Simulation summary

When a Pb substitutional on Sc in O2 Rb1 Sc1 (P6_3/mmc, #194) (-4.5% biaxial strain in the (0001) plane, 1/8 doping) is calculated with DFT-LDA (remark: doubtful), the net spin magnetisation per cell is 0.062 Bohr magnetons and the largest atomic spin magnetic moment is 0.015 Bohr magnetons.

We ran DFT (PBE) on a N substitutional on O (site 1 of 3) in O5 Ta2 (Pbam, #55) (1-in-20 replacement) and found that its net spin magnetisation per cell is 1 Bohr magnetons and its largest atomic spin magnetic moment is 0.801 Bohr magnetons.

We ran PBE+D3(BJ) on Ge substituting for In (next to 1 In and 3 Te) in In3GaTe2Se2 (P3m1) (1 in 12) (remark: doubtful: the moment doesn't fit the electron count, so bands are partly filled on this k-mesh) and found that its net spin magnetisation per cell is 0.665 Bohr magnetons and its largest atomic spin magnetic moment is 0.071 Bohr magnetons.

When the neutral Si vacancy in willemite-II Si3N4 (supercell of 28 atoms) is calculated with DFT (PBEsol), the net spin magnetisation per cell is 4 Bohr magnetons and the largest atomic spin magnetic moment is 0.412 Bohr magnetons.

When a Sb substitutional on Pb (site 3 of 3) in Pb6 Se1 Te5 (P-3m1, #164) (1-in-18 replacement) is calculated with TPSS (remark: doubtful), the net spin magnetisation per cell is 0.280 Bohr magnetons and the largest atomic spin magnetic moment is 0.030 Bohr magnetons.

We ran DFT (PBEsol) on a Zr substitutional on Ta in ordered Ta0.5Nb0.5N (Imm2, #44) (1-in-9 replacement) (remark: doubtful) and found that its net spin magnetisation per cell is 0.002 Bohr magnetons and its largest atomic spin magnetic moment is 0.000 Bohr magnetons.

When As substituting for Se (site 1 of 2) in HfSeS (P-3m1) (1 in 16) is calculated with r²SCAN+D3(BJ) (remark: doubtful), the net spin magnetisation per cell is 0.499 Bohr magnetons and the largest atomic spin magnetic moment is 0.115 Bohr magnetons.

When a neutral Co vacancy in O3-NaCoO2 (R-3m) (28-atom cell) is calculated with LDA+U, the net spin magnetisation per cell is 3 Bohr magnetons and the largest atomic spin magnetic moment is 0.347 Bohr magnetons.

We ran DFT (PBEsol) on Ge substituting for B in a sheet of BAs (1 in 16) and found that its net spin magnetisation per cell is 1 Bohr magnetons and its largest atomic spin magnetic moment is 0.201 Bohr magnetons.

When an In substitutional on Zn in ordered Mg0.5Zn0.5F2 (Cmmm, #65) (1-in-4 replacement) is calculated with DFT-LDA (remark: doubtful), the net spin magnetisation per cell is 0.000 Bohr magnetons and the largest atomic spin magnetic moment is 0.000 Bohr magnetons.

When the neutral Cd vacancy in a sheet of Cd1 Ni1 Te4 Ti1 (supercell of 28 atoms) is calculated with DFT (PBE) (remark: doubtful), the net spin magnetisation per cell is 1.34 Bohr magnetons.

We ran PBE+D3(BJ) on P substituting for O (site 2 of 3) in NaH2AlCO5 (Imma) (1 in 20) and found that its net spin magnetisation per cell is 1 Bohr magnetons and its largest atomic spin magnetic moment is 0.344 Bohr magnetons.

When Sb substituting for Te (6-fold site) in a sheet of Bi2Te3 (1 in 21) is calculated with WC (remark: doubtful), the net spin magnetisation per cell is 0.083 Bohr magnetons and the largest atomic spin magnetic moment is 0.031 Bohr magnetons.

We ran DFT (PBE) on the neutral Li vacancy in Li3 Sb1 Te4 (P-43m, #215) (supercell of 32 atoms) and found that its net spin magnetisation per cell is 0.993 Bohr magnetons and its largest atomic spin magnetic moment is 0.090 Bohr magnetons.

We ran DFT (PBE) on the neutral Mn vacancy in Mn2 Ni1 O3 (P-3m1, #164) (supercell of 48 atoms) and found that its net spin magnetisation per cell is 5 Bohr magnetons and its largest atomic spin magnetic moment is 3.947 Bohr magnetons.

We ran DFT (PBEsol) on a Ru substitutional on Ta in orthorhombic LaTaO4 (1-in-4 replacement) and found that its net spin magnetisation per cell is 3.001 Bohr magnetons and its largest atomic spin magnetic moment is 1.846 Bohr magnetons.

When B substituting for C (site 1 of 7) in 21R-SiC (R3m) (14.3% B) is calculated with RPBE (remark: doubtful), the net spin magnetisation per cell is 0.117 Bohr magnetons and the largest atomic spin magnetic moment is 0.059 Bohr magnetons.

We ran DFT (r2SCAN) on In substituting for Ge in SnGeO4 (I41/a) (25% In) (remark: doubtful) and found that its net spin magnetisation per cell is 0.000 Bohr magnetons and its largest atomic spin magnetic moment is 0.000 Bohr magnetons.

We ran PBE+D3 on an As substitutional on S in S1 Zn1 (Cmc2_1, #36) (doped with 6.25% arsenic and biaxially strained by -1% in the (10-10) plane) and found that its net spin magnetisation per cell is 0.926 Bohr magnetons and its largest atomic spin magnetic moment is 0.459 Bohr magnetons.

When a neutral native As interstitial in As1 Mg1 Na1 (P4/nmm, #129) (supercell of 48 atoms) is calculated with DFT (r2SCAN), the net spin magnetisation per cell is 1 Bohr magnetons and the largest atomic spin magnetic moment is 0.158 Bohr magnetons.

When a neutral H interstitial in Al3InSb4 (P-43m) (32-atom cell) is calculated with revPBE+D3 (remark: doubtful), the net spin magnetisation per cell is 0.196 Bohr magnetons and the largest atomic spin magnetic moment is 0.041 Bohr magnetons.

When a Si substitutional on Ga in a sheet of Ga1 S1 (1-in-18 replacement) is calculated with hybrid DFT (HSE06) (remark: doubtful), the net spin magnetisation per cell is 1 Bohr magnetons.

We ran DFT (PBE) on a N substitutional on O (3-fold site) in Bi1 Na1 O6 Ti2 (C2/m, #12) (1-in-18 replacement) and found that its net spin magnetisation per cell is 1 Bohr magnetons and its largest atomic spin magnetic moment is 0.274 Bohr magnetons.

When a Sb substitutional on Sn in a sheet of S6 Sn2 Zr1 (1-in-6 replacement) is calculated with DFT (PBE) (remark: doubtful), the net spin magnetisation per cell is 0.484 Bohr magnetons and the largest atomic spin magnetic moment is 0.044 Bohr magnetons.